First-principles data

crystal; theory; result
Si jump around site 16 (Si-O-Si bond angles of 139° and 152°) along O-Si⁴⁺-O in Si(111)/SiO2 interface model A; PET-MAD (a learned potential); "E_form vs. the atom in crystalline Si 3.86 eV; total-energy change for the migration step 0.918 eV; migration barrier Em 2.73 eV"
Ge hopping along O-Si⁴⁺-O at a Si(110)/SiO2 interface, model D (around 12: Si-O-Si 128° and 127°); r2SCAN (CP2K, relaxed); "E_form vs. the atom in crystalline Si 3.88 eV; total-energy change for the migration step 0.758 eV"
single Sb hop via Si⁰-Si²⁺-O (Si(110)/SiO2 interface, model A, entry #66, r(Si-Si) = 2.34 Å, θ(Si-O-Si) = 151°); PET-MAD (a learned potential); "E_form vs. the atom in crystalline Si 4.20 eV; migration barrier Em 1.06 eV"
O→O hop of B across Si⁴⁺ at the (001) Si/SiO2 interface (model A, site 1, θ(Si–O–Si) = 118°, 132°); PET-MAD (a learned potential); "E_form vs. the atom in crystalline Si 3.53 eV; total-energy change for the migration step -0.896 eV"
P jump along Si²⁺-O-Si³⁺ at SiO2/Si(110) (interface model C, across site 28, ∠Si-O-Si = 144°); PET-MAD (a learned potential); "E_form vs. the atom in crystalline Si 3.02 eV; total-energy change for the migration step 0.544 eV"
O-Si(IV)-O hopping route for lead at the Si(110)/SiO2 boundary strained to +5.0% (structure A, around site #8, 129° and 153° Si-O-Si angles); r2SCAN (CP2K, on a learned potential's structure); "E_form vs. the atom in crystalline Si 1.79 eV; total-energy change for the migration step -0.939 eV"
carbon diffusing via Si⁰–Si³⁺–O at the SiO2/Si(110) interface (model A, entry 8, Si–Si bond length 2.34 Å, Si–O–Si bond angle 134°); PET-MAD (a learned potential); "E_form vs. the atom in crystalline Si 0.439 eV; total-energy change for the migration step 3.88 eV"
H migration along the O–Si⁴⁺–O path at a thick Si(001)/SiO2 interface (model D, around site 16, Si–O–Si angles 131° and 139°); HSE06; "E_form vs. the atom in crystalline Si -0.0157 eV; total-energy change for the migration step 0.599 eV; migration barrier Em 1.21 eV"
N jump in a-SiO2 (model C, path O–Si⁴⁺–O, site 33, θ(Si–O–Si) = 126°, 155°); HSE06; "E_form vs. the atom in crystalline Si 2.72 eV; total-energy change for the migration step 0.375 eV; migration barrier Em 2.47 eV"